DFT results

HSE06 hybrid DFT gives a slab cut parallel to the (10-10) plane of FeMn3Hf2 (about 12 Å thick (on the ordered crystal's own axes)) a net magnetization of 1.72 μ_B/atom.